First-principles data

1. Cu2AuSn (Fm-3m): SevenNet-l3i5 (machine-learned potential) volume per atom 16 Å3/atom